Simulation summary

| Crystal | System | Functional | Remark | Result |
|---|---|---|---|---|
| gaseous AlCl2(OH2) | name: aquadichloroaluminium | PBE0-D3(BJ)//ωB97X-D3(BJ) | not checked against measurements | IE_v 7.86 eV; IE_ad 6.41 eV; vertical electron affinity 0.95 eV; adiabatic electron affinity for forming the anion as weakly bound fragments 1.86 eV; negative-ion vertical detachment energy (ion made up of loosely held fragments) 3.20 eV |
| gaseous Hf(SMe)4 | name: tetrakis(methanethiolato)hafnium | B2GP-PLYP-D3(BJ)//ωB97X-D3(BJ) | not checked against measurements | IE_v 8.67 eV; IE_ad 8.16 eV; vertical electron affinity 0.30 eV; adiabatic EA 0.91 eV; VDE of the anion 1.26 eV |
| gaseous GeCl3(O2CH) | name: trichloro(formato)germane | B2GP-PLYP-D3(BJ)//ωB97X-D3(BJ) | not checked against measurements | IE_v 11.42 eV; IE_ad 10.58 eV; vertical electron affinity 0.33 eV; adiabatic EA 1.88 eV; VDE of the anion 3.64 eV |
| gaseous AsHBr | name: bromohydridoarsenic | ωB97M-V//ωB97X-D3(BJ) | not checked against measurements | IE_v 8.84 eV; IE_ad 8.74 eV; vertical electron affinity 1.47 eV; adiabatic EA 1.61 eV; VDE of the anion 1.69 eV |
| gaseous MgCl(OSiMe3) | name: chloro(trimethylsiloxo)magnesium | r2SCAN-D4//ωB97X-D3(BJ) | not checked against measurements | IE_v 9.18 eV; IE_ad 8.68 eV; vertical electron affinity 0.44 eV; adiabatic EA 0.99 eV; VDE of the anion 1.89 eV |
| gaseous WH2Cl2 | name: dichlorodihydridotungsten | PBE0-D3(BJ)//ωB97X-D3(BJ) | not checked against measurements | IE_v 8.49 eV; IE_ad 8.18 eV; vertical electron affinity 1.39 eV; adiabatic EA 1.75 eV; VDE of the anion 2.20 eV |
| gaseous MgH(vinyl) | name: hydrido(vinyl)magnesium | PBE0-D3(BJ)//ωB97X-D3(BJ) | not checked against measurements | IE_v 8.98 eV; IE_ad 8.43 eV; adiabatic EA 0.30 eV; VDE of the anion 0.78 eV |
| gaseous NbI4 | name: niobium tetraiodide | CCSD(T)//ωB97X-D3(BJ) | not checked against measurements | IE_v 6.92 eV; IE_ad 7.04 eV; adiabatic EA 2.95 eV |
| gaseous GaMe3(OH2) | name: aquatrimethylgallium | ωB97M-V//ωB97X-D3(BJ) | not checked against measurements | IE_v 9.09 eV; IE_ad 7.92 eV |
| gaseous SiOF2 | name: difluorooxosilicon | CCSD(T)//ωB97X-D3(BJ) | - | IE_v 12.27 eV; IE_ad 11.66 eV |
| gaseous WF2Cl3 | name: trichlorodifluorotungsten | PBE0-D3(BJ)//ωB97X-D3(BJ) | not checked against measurements | IE_v 9.10 eV; IE_ad 8.61 eV; vertical electron affinity 2.61 eV; adiabatic EA 2.96 eV; VDE of the anion 3.39 eV |
| gaseous TeO2(OH)2 | name: dihydroxodioxotellurium | ωB97M-V//ωB97X-D3(BJ) | not checked against measurements | IE_v 11.70 eV; IE_ad 10.96 eV; vertical electron affinity 1.12 eV; adiabatic EA 2.39 eV; VDE of the anion 3.89 eV |